First-principles data

## BiSbTe2 (P3m1), +2.4% uniaxial strain along [1-100], other dimensions held
PBE+D3(BJ) results
strain energy Es: 3.362 meV atom⁻¹
uniaxial stress (+ tensile, − compressive): 1.369 GPa